1. 4H-SiC, nitrogen–carbon complex (N<sub>i</sub>–C<sub>i</sub>), ground-state configuration in each charge state: DD-r2SCAN (remark: not checked against measurements) lowest principal value of the force dipole tensor at defect charge q = -1, Fermi level at the top of the valence band (positive when it dilates the crystal) 12.4 eV, elastic dipole tensor, middle principal component, q = -1, E<sub>F</sub> at VBM, positive if the defect expands the lattice 19.6 eV, maximum principal elastic dipole, charge -1, E<sub>F</sub> − E<sub>VBM</sub> = 0 (positive for expansion) 54.6 eV
2. monoclinic HfO<sub>2</sub>, vacancy–lanthanum complex (V<sub>O</sub>–La<sub>Hf</sub>), ground-state configuration in each charge state: r2SCAN meta-GGA (remark: not checked against measurements) lowest principal value of the force dipole tensor at defect charge q = +1, Fermi level at the top of the valence band (positive when it dilates the crystal) 5.1 eV, elastic dipole tensor, middle principal component, q = +1, E<sub>F</sub> at VBM, positive if the defect expands the lattice 12.2 eV, maximum principal elastic dipole, charge +1, E<sub>F</sub> − E<sub>VBM</sub> = 0 (positive for expansion) 16.7 eV